Crystal	Symmetry	Case	Functional	Remark	Result
Pt(001)/P4mm-PbTiO₃(001)/Pt(001) junction in short circuit	-	16 cation planes thick, ending in TiO2 below and PbO above, fcc Pt strained to fit the film, abrupt single-domain model, at the bottom electrode	PBEsol with a finer k-mesh on r2SCAN+rVV10 geometries	the same calculation in r2SCAN+rVV10 missed its lab check; a band edge is near the Fermi level in r2SCAN+rVV10, so carriers may spill into the film; includes any change in the interface's bonding	electron barrier with polarization pointing away from the electrode minus that with it pointing toward the electrode 0.81 eV
the gas-phase reaction Ta(SiH3)F4 → Ta(SiH3)F3 + F	-	-	a collision-limit estimate on r2SCAN-D4//PBE0-D3(BJ)	not checked against measurements	log10 of an upper bound on the high-pressure rate constant in s⁻¹ at 200 °C -46.4; log10 of an upper bound on the high-pressure rate constant in s⁻¹ at 300 °C -35.2; log10 of an upper bound on the high-pressure rate constant in s⁻¹ at 400 °C -27.3
Al₃Ti(110) slab with one F atom substituted at the Ti site 4.0 Å below its Al-terminated surface	-	F relaxes off the site	BEEF-vdW on rescaled rev-vdW-DF2 geometries	the same calculation in rev-vdW-DF2 missed its lab check on pure metals	substitutional formation energy E_f (μ_F from gaseous HF minus 1/2 H₂, μ_Ti from bulk solid Ti) 1.81 eV
gaseous Ti(C5Me5)(OEt)3	-	-	PBE0-D3(BJ)	-	electric dipole moment 1.48 D; energy of the highest occupied molecular orbital -6.06 eV; theoretical E_gap (HOMO-LUMO) 5.52 eV; zero-point correction 1138.6 kJ mol⁻¹; standard-state entropy at 298 K 738 J/(mol K); harmonic vibrational frequency of the most intense IR band 1207 cm-1
Ca-doped polar orthorhombic ZrO₂ (Pca2₁) with Ca on 3.12% of cation sites and charge-compensating vacancies on 1.56% of O sites	-	(001) film at +2% biaxial strain, one quasi-random Zr31CaO63 cell, uniform polarization reversal through the tetragonal structure	HSE06 on r2SCAN+rVV10 geometries	not checked against measurements; the tetragonal structure is no minimum here, so the path may pass by others	polarisation switching barrier 31.7 meV per formula unit
a free-standing (110) film of 5 cation layers cut from polar orthorhombic (Pmn21) HfO2	-	indexed on a 3.4 × 5.1 × 3.8 Å cell, in-plane lattice relaxed, with areas as cut, bare	r2SCAN+rVV10	not checked against measurements; the film left that phase as it relaxed, and what it became depends on the search	cation layer 1 effective coordination number (layers numbered from the surface, mean of top and bottom) 6.6; cation layer 2 effective coordination number (layers numbered from the surface, mean of top and bottom) 7.2; cation layer 3 effective coordination number (layers numbered from the surface, mean of top and bottom) 6.9
HfF4(100)	-	reaction Hf* + 4 F* + 4 HNMe2(g) → Hf vacancy + Hf(NMe2)4(g) + 4 HF(g) at a top Hf atom (originally bonded to 6 F), 1.52 nm² cell	r2SCAN+rVV10	this method missed its lab check on which materials etch	overall reaction energy per removed atom 8.42 eV
InGaZnO₄ in a low-density amorphous state at 4.75 g/cm³	-	In atom (with a share of the trapped electrons; neighbours O at 2.12, 2.17, 2.20 and 2.57 Å; nearest metal Ga at 2.95 Å; 1.68 Å from the defect) at an O vacancy (charge 0; the missing O was bonded to 1 In, 1 Ga and 1 Zn; nearest metals In at 1.7 Å, Ga at 1.7 Å, Zn at 2.4 Å, Ga at 3.0 Å and Zn at 3.7 Å)	LAK on r2SCAN geometries	such values missed their lab check, which had only other elements; a learned potential made the glass	quadrupole coupling constant C_Q of ¹¹⁵In -257 MHz; electric field gradient asymmetry parameter 0.33
Si(100)-(2×1) with two H per dimer, one on each dimer atom	-	reaction Si-H* + Ge2H6 → Si-GeH3* + GeH4, 1.18 nm² cell	optB88-vdW//r2SCAN+rVV10	not checked against measurements	reaction energy (from the separated reactants to the separated products, with the product in its lowest form found) -0.19 eV
amorphous SiO2 with 4.1 OH per nm²	-	reaction O-H* + TaCl5 → O-TaCl4* + HCl at a full inhibitor layer of (dimethylamino)trimethylsilane (bound by SiMe3(NMe2) + H* → SiC3H9* + C2H7N; 2.8 per nm²), less one molecule per cell,, 1.45 nm² cell, gas at 10 Pa	transition-state theory on optB88-vdW//r2SCAN+rVV10	not checked against measurements; one patch of a glass that a learned potential made; the slab has a lower form; with estimated vibrations	Arrhenius activation energy of the surface reaction starting from the adsorbed state at 400 °C 0.82 eV; log10 of the surface reaction rate constant relative to the adsorbed state, k in s⁻¹, T = 400 °C 7.1; log10 of the reverse rate constant in s⁻¹ at 400 °C 8.7; Ea for desorption of the gaseous product (Arrhenius, 400 °C) 0.28 eV; log10 k_des (k_des in s⁻¹) for the gaseous product at 400 °C 12.0; log10 of the reaction probability at 400 °C -3.7
amorphous In-Ga-Zn oxide (In:Ga:Zn = 4:2:3)	-	O atom (bonded to 1 In and 3 Zn; to 1 In, 1 Ga and 2 Zn without the defect; 3.92 Å from the defect) at an O vacancy holding two H (charge +2; as one H on metal and a hydroxyl; the missing O was bonded to 1 In, 1 Ga and 2 Zn; nearest metals Ga at 1.8 Å, Zn at 2.1 Å, In at 2.5 Å, Zn at 2.9 Å and Zn at 3.5 Å)	HSE06 on r2SCAN geometries	such values missed their lab check; a learned potential made the glass; the sign means little, as η is near 1	nuclear quadrupole coupling constant C_Q of ¹⁷O -1.99 MHz
diffusion of the interstitial C along the Σ5 (210)[001] symmetric tilt grain boundary in L12 Al3Sc	-	-	RPBE	not checked against measurements	segregation energy of the defect from the Al₃Sc lattice interior (negative = trapped at the boundary) -0.35 eV
tetragonal rutile stannic oxide	-	scandium substitutional on tin, charge -1	r2SCAN	-	on-site force constant of Sc along the softest direction 12.2 eV/Å²; middle eigenvalue of the on-site force-constant matrix of Sc 15.8 eV/Å²; largest eigenvalue of the on-site force-constant matrix of Sc 20.7 eV/Å²
non-crystalline In–Ga–Zn oxide with [In]:[Ga]:[Zn] = 1:1:2	-	In atom (bonded to 6 O; 2.89 Å from the defect) at an O vacancy holding two H (charge +2; as one H on metal and a hydroxyl; the missing O was bonded to 1 In, 1 Ga and 2 Zn; nearest metals In at 2.0 Å, Zn at 2.2 Å, Zn at 2.4 Å, Ga at 2.6 Å and Zn at 3.5 Å)	r2SCAN	not checked against measurements; a learned potential made the glass; includes a lasting rearrangement of the glass; without the cell's charged background, about 0.2 eV higher per unit of positive charge; with the core hole its sign may differ	In 1s binding energy shift in the initial-state approximation, relative to the In mean in the pristine film -0.10 eV; change in the atom's initial-state In 1s binding energy on introducing the defect 0.15 eV
gas-phase abstraction Al(CH3CH(CH3)O)(CH3)2 + CH3 → Al(CH3C(CH3)O)(CH3)2 + CH4	-	-	ωB97M-V//ωB97X-D3(BJ)	-	enthalpy of reaction at 298 K -53.1 kJ mol⁻¹; ΔGr at 1 bar and 100 °C -52.0 kJ mol⁻¹; ΔGr at 1 bar and 200 °C -51.6 kJ mol⁻¹; ΔGr at 1 bar and 300 °C -51.1 kJ mol⁻¹; ΔGr at 1 bar and 400 °C -50.6 kJ mol⁻¹
α-silicon nitride	P31c, trigonal	erbium substitutional on silicon, on the 6c site with 4 N neighbours at a mean 1.74 Å	r2SCAN	-	unpaired electron count excluding 4f shells at charge +1 0.0; unpaired electron count excluding 4f shells at charge 0 1; unpaired electron count excluding 4f shells at charge -1 0.0